Compound  Case  Functional  Remark  Result
nitrogen incorporated in place of oxygen in an amorphous In-Ga-O network (In-to-Ga ratio of 1 to 1)  O site originally coordinated by Ga (2.02 Å) and three In (2.09, 2.17, 2.33 Å), EF at the CBM, referenced to ½N2 and ½O2  r2SCAN  a learned potential made the glass; not checked against measurements, and a related check on crystals missed; one site in one model  energy required to form the defect in charge state +1 5.95 eV; energy required to form the defect in charge state -1 3.35 eV
CNH* on Al-terminated Al3Ta(110)  -  rev-vdW-DF2  this method missed its lab check  formation energy E_f with respect to gaseous CH4, NH3 and H2 2.30 eV